First-principles data

Crystal  Space group  System  Method  Remark  Result
Zn at the Mo(110)/TiN(111) coincidence interface with N-terminated TiN  -  interfacial solute density of one atom per 0.98 nm², 14:13 surface cells in coincidence at 0.8°, TiN side strained by 0.2% and -2.7%  DFT-r2SCAN  not checked against measurements; an idealized interface, with no sites tried inside the TiN; the fracture surfaces are metastable  free-surface segregation energy from a substitutional site in bulk Mo (negative if bound) (solute on the Mo fracture surface) -1.58 eV
In-Zn-O in the amorphous phase (In:Zn at. ratio 1:2)  -  In atom (bonded to 5 O; to 6 O without the defect; 2.81 Å from the defect) at interstitial H (charge +1; as a hydroxyl; nearest metals Zn at 2.5 Å, Zn at 2.5 Å, Zn at 2.7 Å, Zn at 2.7 Å and In at 2.8 Å)  DFT-r2SCAN  not checked against measurements; a learned potential made the glass; without the cell's charged background, about 0.2 eV higher per unit of positive charge; with the core hole its sign may differ  initial-state In 1s binding-energy shift (relative to its element's mean in the defect-free film) 0.12 eV; initial-state In 1s binding-energy shift (relative to the same atom without the defect) -0.01 eV
gas-phase ligand exchange Pt(CH3)3Cp + GeH4 → PtH(CH3)2Cp + GeH3CH3  -  -  ωB97M-V//ωB97X-D3(BJ)  not checked against measurements; part of the path wasn't followed, so the barrier may be higher  activation enthalpy at 298 K (from separated reactants, singlet path) 158.6 kJ/mol
gas-phase dissociation FeCpEt(CO)2 → FeEt(CO)2 + Cp  -  -  PBE0-D3(BJ)//ωB97X-D3(BJ)  not checked against measurements  bond dissociation energy at 0 K 3.02 eV
beta-Ga$_2$O$_3$  -  $\mathrm{P_{O}}$ center, on the O site with 4 Ga neighbours at a mean 2.01 Å, and after taking an electron on the O site with 3 Ga neighbours at a mean 1.87 Å, net spin 0 μB at charge +7 and 1 μB at charge +6  DFT-r2SCAN  it has rearranged away from the named sites; the same atoms are lower as another defect; one charge is never the lowest (negative U); an unsure charge correction; one vibration describes it poorly; such values missed their lab check  Huang Rhys factor (charge +7, from the geometry of charge +6) 64; effective phonon energy (charge +7, along the +7/+6 configuration coordinate) 31 meV; effective phonon energy (charge +6, along the +7/+6 configuration coordinate) 28 meV
a Ge dangling bond (backed by two Ge and one O) near the interface of HfO2 on Ge(001)  -  0.4 Å into the Ge from interface 2, the lower (001) face of Ge against HfO2, total charge 0, reaction: among the atoms of Ge-H + HF, a step that breaks Ge-H, O-Hf, Hf-O, O-H and Hf-F and forms Ge-F, Hf-O and H-H  RPBE  one path at one site in one model; an end point may not be fully relaxed; may include a change elsewhere in the stack; the path dips below its start; not checked against measurements  reaction energy (final less initial state) 0.94 eV
amorphous HfO$_2$ film on amorphous InGa$_3$Zn$_2$O$_8$  -  In atom (bonded to 3 O at 2.08 to 2.16 Å and 1 N at 2.16 Å; bonded to the added N; 6.0 Å into the amorphous InGa3Zn2O8 from the other interface) at an O vacancy with added N (charge -1; 6.2 Å into the amorphous InGa3Zn2O8 from the interface) in a stack  r²SCAN ΔSCF on HSE06 geometries  atoms' shifts narrowly missed their lab check; one small model of the interface; includes a wider rearrangement of the stack  core-level In 3d binding-energy shift (relative to the same atom without the defect) -0.28 eV
Ga-Zn-O in the amorphous phase (Ga:Zn at. ratio 5:1)  -  Ga atom (bonded to 5 O; to 4 O without the defect; 3.84 Å from the defect) at an O vacancy holding one H (charge -1; as H on metal; the missing O was bonded to 2 Ga and 1 Zn; nearest metals Ga at 1.6 Å, Ga at 1.6 Å, Zn at 2.3 Å, Ga at 2.9 Å and Ga at 3.1 Å)  DFT-r2SCAN  not checked against measurements; a learned potential made the glass; metals trap two of the electrons; without the cell's charged background, about 0.2 eV higher per unit of positive charge; with the core hole its sign may differ  initial-state Ga 1s binding-energy shift (relative to its element's mean in the defect-free film) -0.08 eV; initial-state Ga 1s binding-energy shift (relative to the same atom without the defect) -0.32 eV
reaction of PtF$_5$I with HI to form PtF$_4$I$_2$ and HF in the gas phase  -  -  transition-state theory with Eckart tunneling on r²SCAN-D4//ωB97X-D3(BJ)  the same calculation in ωB97M-V missed its lab check on rates; in ωB97M-V at 300 °C it's limited by collisions, so only an upper bound; a lower saddle may exist; one step's saddle wasn't found in DFT; overstated, as the saddle lies below the reactants; strong spin-orbit coupling is left out  log10 of the rate constant in cm³ molecule⁻¹ s⁻¹ (100 °C, high-pressure limit) -9.7; log10 of the rate constant in cm³ molecule⁻¹ s⁻¹ (200 °C, high-pressure limit) -9.6; log10 of the rate constant in cm³ molecule⁻¹ s⁻¹ (300 °C, high-pressure limit) -9.6; log10 of the rate constant in cm³ molecule⁻¹ s⁻¹ (400 °C, high-pressure limit) -9.5
cyclo[C(CHCHO)CHCHCHCH]_ads → cyclo[C(CHCH)CHCHCHCH]_ads + O_ads at the rhodium (100) surface  -  -  rev-vdW-DF2  not checked against measurements  reaction energy (each species adsorbed separately) -0.01 eV
Ru$_2$Al$_3$  #139  Re diffusion by exchange with a vacancy, replacing aluminum, with an aluminum-site vacancy as its partner  PBEsol on r²SCAN geometries  the same calculation in r2SCAN missed its lab check  activation energy of diffusion at a fixed vacancy concentration 0.78 eV
Ni$_3$Al  #221  Ni randomly substituted for Al, 2.9 per 100 lattice sites, i.e. 12% of the Al sublattice, ferromagnetic initialization  LDA on PBEsol geometries  any ferromagnetism of this host is weak, and may not be real  mean size of an atom's magnetic moment 0.18 μB; largest size of an atom's magnetic moment 0.56 μB
α-cristobalite SiO2(101) with 4.9 single silanols per nm²  -  band of the O-H stretch of OH bonded to Zn (one mode per cell) at the reacting site before the step Zn-O-H* + HfCl4 → Zn-O-HfCl3* + HCl (earlier: ZnMe2 binds at O-H and loses Me as CH4, then H2O replaces the grafted group's Me with OH, releasing CH4), 1.6 nm² cell  rev-vdW-DF2  not checked against measurements  infrared intensity (per cell, field normal to the surface) 4.4 km/mol
the reaction CH3OH* → CH3* + OH* on Hf/N-terminated HfN(100)  -  -  r²SCAN+rVV10//rev-vdW-DF2  the same calculation in rev-vdW-DF2 missed its lab check  activation barrier from the adsorbed reactant 0.81 eV; energy of the transition state relative to the gas-phase reactant -0.22 eV
the gas-phase protolysis TaH3Cp2 + CH3OH → TaH3(CH3O)Cp + CpH  -  -  ωB97X-D3(BJ)  -  reaction entropy at 298 K and 1 bar 43.0 J/(mol K); zero-point contribution to the reaction enthalpy -8.3 kJ/mol
C  #227  $\mathrm{In_{C}}$ center, charge +1, spin 1, about C3v symmetry, nucleus: In with 12 C at 1.88 to 2.59 Å, part of the defect, 1.93 Å from the atom with the most spin  PBEsol on HSE06 geometries  -  quadrupole coupling eQVzz/h of ¹¹⁵In -634 MHz; net spin on the atom (in its Voronoi cell) 0.140 electrons
decomposition of surface-bound HCOOH to surface-bound COOH and H on Ru(0001) with 2.9 coadsorbed CH$_2$CHCH$_2$ per nm²  -  1.02 nm² of surface per periodic cell  harmonic transition-state theory on RPBE//rev-vdW-DF2  any barrier to entering the layer is left out  log10 of the reaction probability per collision from the gas (300 °C, if the layer doesn't block it) -11.7
a-InGaZnO (In:Ga:Zn = 1:4:1)  -  O atom (bonded to 3 Ga and 1 Zn; 3.04 Å from the defect) at an O vacancy (charge 0; the missing O was bonded to 2 Ga and 1 Zn; nearest metals Ga at 1.5 Å, Ga at 1.6 Å, Zn at 2.2 Å, Zn at 3.6 Å and Zn at 3.6 Å)  DFT-r2SCAN  such values missed their lab check; a learned potential made the glass  quadrupole coupling C_Q of ¹⁷O -2.13 MHz; field-gradient asymmetry η 0.85
CO adsorbed on Si-terminated NiSi2(111) precovered with 7.8 CO per nm²  -  1.15 nm² of surface per periodic cell  rev-vdW-DF2  the surface itself rearranges; an adsorbed state may be short-lived; the layer has a lower arrangement that the search missed; the layer is metastable  net Bader charge on the adsorbate -2.15 e; work function change on adsorption 0.15 eV; highest harmonic wavenumber of the adsorbate 959 cm-1
zinc-blende SiGe  F-43m  Zn on Si's site, an ordered alloy, net spin 1 μB at charge -1 and 0 μB at charge -2  DD-r²SCAN  -  transition level above valence band (-1/-2) 0.38 eV; transition level below conduction band (-1/-2) 0.72 eV
rutile GeO$_2$  -  $\mathrm{Fe_{Ge}}$ center, M$_{tot}$ = 4 μ_B at q = 0, M$_{tot}$ = 5 μ_B at q = -1, metastable state at q = 0  DFT-HSE06  such values missed their lab check  relaxation energy (charge 0, from the geometry of charge -1) 0.95 eV; Huang Rhys factor (charge 0, from the geometry of charge -1) 14; effective phonon energy (charge 0, along the 0/-1 configuration coordinate) 61 meV; relaxation energy (charge -1, from the geometry of charge 0) 1.13 eV; Huang Rhys factor (charge -1, from the geometry of charge 0) 16; effective phonon energy (charge -1, along the 0/-1 configuration coordinate) 65 meV
bare monoclinic ZrO2(-111)  -  surface Zr atom (bonded to 6 O, and to Co of the adsorbate; 1.1 Å below the adsorbate-free surface's top heavy atom) beside intact adsorbed CoCp(CO)2, coverage 0.75 per nm²  r²SCAN ΔSCF on r²SCAN+rVV10 geometries  its lab check passed, but had no case like this; less sure, as electrons probably drifted into a level that the hole pulls down; less sure for a transition metal in a compound  core-level Zr 3d5/2 binding-energy shift (relative to the substrate's own line) -0.04 eV; final-state (screening) part of the Zr 3d5/2 shift (relative to the substrate's own line) -0.12 eV
hydroxylated α-Al$_2$O$_3$(0001) surface with 15.3 bridging OH groups per nm²  -  N atom (bonded to 2 C and Al; accepting an H bond from O; one of 3 alike) of intact adsorbed Al(NMe2)3, surface concentration Γ = 0.73 nm⁻²  r²SCAN+rVV10  -  shortest bond length N-C 1.45 Å; longest bond length N-C 1.46 Å; bond length N-Al 1.85 Å; hydrogen-bond length from H to its acceptor (accepted from O) 1.70 Å; height above the adsorbate-free surface's top heavy atom 2.5 Å
amorphous In-Ga-Zn oxide (In:Ga:Zn = 2:3:1)  -  Ga atom (bonded to 4 O; 3.16 Å from the defect) at interstitial H (charge +1; as a hydroxyl; nearest metals Ga at 2.5 Å, In at 2.6 Å, Ga at 2.7 Å, In at 2.9 Å and Ga at 2.9 Å)  DFT-r2SCAN  not checked against measurements; a learned potential made the glass; without the cell's charged background, about 0.2 eV higher per unit of positive charge; with the core hole its sign may differ  initial-state Ga 1s binding-energy shift (relative to its element's mean in the defect-free film) -0.09 eV; initial-state Ga 1s binding-energy shift (relative to the same atom without the defect) -0.09 eV
adsorbate-free GaSb(110)  -  reaction Al(CH3)3(g) → Al(CH3)2* + CH3* (dissociative adsorption; Al(CH3)2 goes to the Sb atom and CH3 to the Ga atom) at two bonded surface atoms (bare Ga and bare Sb), cell cross-section 1.58 nm² parallel to the surface  transition-state theory on rev-vdW-DF2//r²SCAN+rVV10  r2SCAN+rVV10 missed its lab check on barriers  log10 of the rate of crossing the barrier in s⁻¹ (from the gas at 1 Torr, per free site, 400 °C) 2.2; log10 of the rate of crossing the barrier in s⁻¹ (from the gas at 1 Torr, per free site, 550 °C) 1.8; log10 of the rate of crossing the barrier in s⁻¹ (from the gas at 1 Torr, per free site, 700 °C) 1.5; log10 of the rate constant of crossing the barrier in s⁻¹ (from the adsorbed state, 400 °C) 11.5; log10 of the rate constant of crossing the barrier in s⁻¹ (from the adsorbed state, 550 °C) 11.7; log10 of the rate constant of crossing the barrier in s⁻¹ (from the adsorbed state, 700 °C) 11.8
a bilayer of H-MoSeTe (Te-Mo-Se from the bottom) on H-MoSeTe (Se-Mo-Te from the bottom) in AbA BcB stacking  -  sites lettered from the bottom, anions in capitals  r²SCAN+rVV10  not checked against measurements  interlayer spacing between the facing atomic planes 3.679 Å; electrostatic potential step (vacuum above minus below) -29.7 mV; interlayer shear mode of rigid layers 14.0 cm-1; interlayer breathing mode of rigid layers 24.4 cm-1; splitting of the top two valence bands at K 39 meV; mean electrostatic potential at the upper layer's atoms minus the lower's -26.7 mV
In-Ga-O in the amorphous phase (In:Ga at. ratio 1:2)  -  Ga atom (with a share of the trapped electrons; neighbours O at 1.90, 1.91 and 1.95 Å; nearest metal In at 2.69 Å; 1.46 Å from the defect) at an O vacancy holding one H (charge -1; as H on metal; the missing O was bonded to 1 In and 2 Ga; nearest metals Ga at 1.5 Å, In at 1.6 Å, Ga at 2.3 Å, Ga at 3.3 Å and In at 3.4 Å)  r²SCAN ΔSCF  not checked against measurements; a learned potential made the glass; metals trap two of the electrons, and in HSE06 such forms are almost never as stable as charge +1; without the cell's charged background, about 0.2 eV higher per unit of positive charge  core-level Ga 2p binding-energy shift (relative to its element's mean in the defect-free film) -0.63 eV
H-passivated Ge(001)-(2×1)  -  reaction AsH3(g) + H* → AsH2* + H2(g) (exchange with a surface group; the two bonds swap partners) at a surface Ge atom, cell cross-section 2.56 nm² parallel to the surface  rev-vdW-DF2//r²SCAN+rVV10  not checked against measurements  activation barrier (from the adsorbed state) 1.60 eV; transition-state energy (relative to the separated reactants) 1.42 eV; reverse barrier (from the adsorbed products) 2.01 eV; overall barrier (largest rise from any state to a later one, desorption included) 1.60 eV
polar orthorhombic (Pca21) HfO2 with La on 12.5% of the cation sites and F on 6.25% of the anion sites  -  stress-free, one quasi-random Hf28La4O60F4 cell  r²SCAN+rVV10  -  mean static permittivity (at fixed strain) 22.0; static permittivity along the long axis a (at fixed strain) 20.0; static permittivity along b (at fixed strain) 22.8; static permittivity along the polar axis c (at fixed strain) 23.3
one chlorine atom introduced into the amorphous Ti$_{42}$Si$_8$N$_{50}$ structure  -  in one cell, at the highest saddle of the easiest endless path, with nearby atoms Ti 2.24, Ti 2.37, Si 2.44, Ti 2.47, N 2.57 Å away, without zero-point energy  RPBE on rescaled r²SCAN geometries  not checked against measurements; a most stable site has a host atom moved to another place, and a lower one may have been missed; for H in metallic glasses such barriers are mostly above the measured ones; a learned potential made the glass  activation energy of diffusion 3.65 eV
interstitial O near the interface of amorphous Al2O3 on amorphous In3GaZn2O8  -  2.8 Å into the amorphous In3GaZn2O8 from interface 1, bonded to 1 In + 1 O + 1 Zn at charge +2, bonded to 1 Al + 2 In + 1 Zn at charge -2  TASK  one site in one model; not converged with the cell's size; the same calculation in HSE06 missed its lab check  effective correlation energy U (charge +1) 1.80 eV
near-interfacial O-site C in a heterostructure of amorphous Al$_2$O$_3$ on bixbyite-phase In$_2$O$_3$(001)  -  0.4 Å from interface 1 on the amorphous Al$_2$O$_3$ side  HISS  one site in one model; a metastable level in HSE06; the same calculation in HSE06 missed its lab check  transition level above valence band of bixbyite In2O3 (-1/-2) 3.09 eV